Within r2SCAN+rVV10, BaAg2SiTeS3 (P1, #1) is found to have a volume of 24.8 Å³/atom.
Within r2SCAN, Ti3Au4Sn4 (I-42m) is found to have a mean Bader basin volume (Ti) of 11.7 Å³, a mean Bader basin volume (Au) of 28.5 Å³ and a mean Bader basin volume (Sn) of 24.7 Å³.
SnIrO4 (Cmmm, #65) was studied in r2SCAN, where its volume equals 11.5 Å³/atom.
RbAcF4 (P4/mmm, #123) was studied in r2SCAN, where its field gradient Vzz (Rb) equals -5.43 ×10²¹ V/m², its field gradient's asymmetry (Rb) equals 0.00, its quadrupole coupling size (Rb) equals 17.5 MHz, its highest NQR line (Rb) equals 8.77 MHz, its field gradient Vzz (Ac) equals 15.8 ×10²¹ V/m² and its field gradient's asymmetry (Ac) equals 0.00.
Gd3CuO6 (P-1, #2) was studied in r2SCAN shifted to the HSE06 gap, where its refractive index at 589 nm (at 39° from a) equals 2.08, its refractive index at 589 nm (at 32° from c) equals 2.49 and its refractive index at 589 nm (at 20° from b) equals 2.67.
Within r2SCAN, Ti8Nb (I4/mmm, #139) is found to have a permittivity at 633 nm (ε1) of -2.3 and a permittivity at 633 nm (ε2) of 19.
S (Cc, #9) was studied in r2SCAN+rVV10, where its hole mass (at 9° from c) equals 0.65 m_e, its hole mass (along b) equals 7.2 m_e and its hole mass (at 9° from the normal to the bc plane) equals 8.1 m_e.
sodalite (Na4Al3Si3O12Cl) was studied in r2SCAN + SOC, where its valence spin splitting equals 0.00 meV and its conduction spin splitting equals 0.00 meV.
VFeRhIr (I-4m2, #119) was studied in r2SCAN, where its states at Fermi level with spin-orbit coupling equals 0.75 per eV per atom and its cohesive energy with spin-orbit coupling equals 5.59 eV/atom.
Within r2SCAN+rVV10, RbCrP2Se2S5 (C2, #5) is found to have a nearest neighbours (P–S) of 2.02 Å, a nearest neighbours (P–Se) of 2.18 Å, a nearest neighbours (Cr–S) of 2.42 Å and a nearest neighbours (Rb–S) of 3.36 Å.
SrEuZn2O2S2 (P3m1, #156) was studied in r2SCAN, where its theoretical band gap equals 0.00 eV.
La2Rh2Sn3 (C2/m) was studied in r2SCAN, where its states at the Fermi level per eV per atom of its element (La 5d) equals 0.84, its states at the Fermi level per eV per atom of its element (La 4f) equals 0.080, its states at the Fermi level per eV per atom of its element (Rh 4d) equals 0.43, its states at the Fermi level per eV per atom of its element (Sn 5s) equals 0.048 and its states at the Fermi level per eV per atom of its element (Sn 5p) equals 0.39.
Li3Pd3Al2 (R3m, #160) was studied in r2SCAN, where its plasma frequency equals 6.25 eV, its rms Fermi velocity equals 7.87 ×10⁵ m/s, its resistivity times mean free path equals 10.3 ×10⁻¹⁶ Ω m², its lowest plasma frequency equals 5.56 eV, its highest plasma frequency equals 6.57 eV and its resistivity times mean free path along best axis equals 9.58 ×10⁻¹⁶ Ω m².
TlSnVBr6 (P312, #149) was studied in r2SCAN+U+rVV10 shifted to the HSE06 gap, where its refractive index at 589 nm (across c) equals 2.14 and its refractive index at 589 nm (along c) equals 2.40.
Within r2SCAN+rVV10, Li3YBr4Cl2 (C2, #5) is found to have a hole mass (at 2° from [101]) of 0.53 m_e, a hole mass (at 2° from [10−1]) of 2.9 m_e and a hole mass (along b) of 11 m_e.
Within r2SCAN+rVV10 shifted to the HSE06 gap, Rb3SBr (Pnma) is found to have a refractive index at long wavelengths of 1.74, an electronic permittivity of 3.04, a refractive index at 589 nm of 1.81, a birefringence at long wavelengths of 0.021, a birefringence at 589 nm of 0.032 and an onset of direct absorption at 1 per μm of 2.93 eV.